First-principles data

crystal & theory & remark & rate per path of hopping in the easiest direction (25 °C) [s⁻¹] & rate per path of hopping in the easiest direction (100 °C) [s⁻¹] & rate per path of hopping in the easiest direction (250 °C) [s⁻¹] & rate per path of hopping in the easiest direction (400 °C) [s⁻¹] \\
\hline
isolated W adatom on Ru(0001) whose top layer contains Si at a fraction of 1/4 & transition-state theory on RPBE with PBEsol's prefactor & not checked against measurements; the added element's arrangement is assumed & 69 & 9100 & 2.4e+06 & 5.2e+07 \\
a single Cu adatom on W(110) with Mn in a quarter of its top layer & transition-state theory on r2SCAN+rVV10 with PBEsol's prefactor & not checked against measurements; the added element's arrangement is assumed & 240000 & 5.9e+06 & 2.2e+08 & 1.7e+09 \\